Formula & Space group & Case & Theory & Vacuum work function [eV] \\
\hline
ZrAu & P4/nmm & (100) surface, 12.3 Å film & r2SCAN+SOC & 3.5 \\